Computed values

1. HfP<sub>2</sub>O<sub>6</sub>F<sub>2</sub> (P-3m1), atomically thin sheet, thickness 1 layer: LDA valence band maximum below the vacuum level 8.2 eV
2. ScPO<sub>3</sub> (R3m): r²SCAN second-order elastic constant C<sub>44</sub> 22.73 GPa, ν (Hill average) 0.372, longitudinal wave speed c<sub>L</sub> in a polycrystal 6.731 km s⁻¹, v<sub>t</sub> (polycrystal) 3.038 km s⁻¹, θ<sub>D</sub> from elastic constants 420.6 K